Task: estimate the HSE06 hybrid DFT result for hydrogen at an interstitial site near the junction of monoclinic-phase HfO<sub>2</sub>(001) and amorphous SiO<sub>2</sub> (distance to interface 2: 2.3 Å, in m-HfO<sub>2</sub>, CN = 1 with O for charge +1, CN = 2 with Hf for charge -1) (remark: one site in one model; a metastable level; its depth differs with its charge; this method missed its lab check).
Answer: transition level above valence band of monoclinic HfO2 (0/-1) 2.24 eV, transition level below conduction band of monoclinic HfO2 (0/-1) 3.44 eV, transition level above valence band of amorphous SiO2 (0/-1) 2.85 eV and transition level below conduction band of amorphous SiO2 (0/-1) 4.62 eV